* aqueous-phase first transition state for Zr-O bond cleavage of Zr(OH)$_{3}$-OZr(OH)$_{3}$, a ZrO$_{2}$ cluster model, by HF$_{2}$⁻ in the presence of NH$_{4}$⁺, 3 further explicit waters, etchant at 1 mol/L, its parts already together, a path on which the metal first binds the new group; at this point: Zr-F forms: ωB97M-V/SMD//B3LYP-D4 Zr(central)–O(leaving) Wiberg index 1.13